Co3La7 (P6_3mc) | PBE | DOS within ~0.4 eV of EF 1.148 states/eV per atom
HfO4S4V3 (Cmmm) | r2SCAN | DOS within ~0.4 eV of EF 0.436 states/eV per atom | spin polarisation near the Fermi level 82.11 % | highest spin moment of any atom 1.376 Bohr magnetons
Hf8N5 (P-4m2), +3.6% strain along [001], no Poisson relaxation | r2SCAN | DOS within ~0.4 eV of EF 0.421 states/eV per atom | uniaxial stress σ (positive in tension) 11.27 GPa
Mo2S8VW (Imm2), (010) biaxial strain, ε∥ = -3.6%, ε⊥ = 0 | r2SCAN | DOS within ~0.4 eV of EF 0.236 states/eV per atom